Calculations on cubic NOF3 [#205] (element: F) with the Bethe-Salpeter equation for an X-ray absorption spectrum (on r2SCAN's bands) yield a σ_abs at the first F K-edge XAS peak (BSE) of 4.45 Mb.